First-principles data

With vdW-DF3-opt2, we obtain for the (1 0 1) surface plane of AgAlSe<sub>2</sub> (silver aluminum selenide) (P4<sub>2</sub>/m, No. 84) (17.2 Å film) an electron affinity of 3.72 eV.